First-principles data

We ran DFT-r2SCAN on Ti3AsN2 [No. 194] and found that its average Bader charge of Ti is 1.64 e, its average Bader charge of As is -1.20 e and its average Bader charge of N is -1.86 e.
We ran DFT-r2SCAN on Ba2CuGe2Si [No. 69] and found that its K0 is 54 GPa.
We ran DFT-r2SCAN on Pd6AuAl2 [C2/m] and found that its plasma energy ħω_p is 5.23 eV, its rms band velocity at the Fermi level is 7.03 ×10⁵ m/s, its bulk resistivity × electron mean free path is 13.2 ×10⁻¹⁶ Ω m², its plasma frequency along the direction where it is lowest is 4.36 eV, its largest principal plasma frequency is 6.09 eV and its resistivity × MFP along the best axis is 10.2 ×10⁻¹⁶ Ω m².
We ran DFT-r2SCAN on Sc3P2S [No. 164] and found that its imaginary part of the dielectric constant due to interband transitions at 0.5 eV is 32, its imaginary part of the dielectric constant due to interband transitions at 0.75 eV is 5.3, its imaginary part of the dielectric constant due to interband transitions at 1 eV is 1.9, its imaginary part of the dielectric constant due to interband transitions at 1.25 eV is 1.3, its imaginary part of the dielectric constant due to interband transitions at 1.5 eV is 3.2 and its imaginary part of the dielectric constant due to interband transitions at 2 eV is 6.8.